First-principles data

[r2SCAN+rVV10] Pca2₁ ZrO2 with 6.25% Ni on cation sites, compensated by vacancies on 3.12% of O sites, σ = 0, single SQS configuration, Zr30Ni2O62: ECN of Ni = 5.0, d_mean(Ni), bond length = 2.055 Å, ECN of Zr = 6.5, d_mean(Zr), bond length = 2.138 Å, ECN of O = 3.4, d_mean(O), bond length = 2.134 Å
[r2SCAN+rVV10] Ni-doped monoclinic Hf0.5Zr0.5O2 (P21/c) with Ni on 9.38% of cation sites and charge-compensating vacancies on 4.69% of O sites, σ = 0, single SQS configuration, Zr15Hf14Ni3O61: ECN of Ni = 5.1, d_mean(Ni), bond length = 2.055 Å, ECN of Hf = 6.5, d_mean(Hf), bond length = 2.117 Å, ECN of Zr = 6.4, d_mean(Zr), bond length = 2.124 Å